Formula, Case, Method, Remark, Energy above the polar orthorhombic phase (Pca2_1) [meV per formula unit]
"antipolar Pbca phase of Hf₀.₅Zr₀.₅O₂ with Ca and W substituted on 3.12% and 3.12% of the cation sites, respectively", "zero stress, one Hf₁₅Zr₁₅CaWO₆₄ special quasirandom structure (SQS)", DFT-r2SCAN, not checked against measurements, -12.7